Computed values

Within r2SCAN, Al substituting for B in Pt3B (P6322) (1 in 6) is found to have a density of states within about 0.4 eV of the Fermi level of 0.468 states/eV per atom.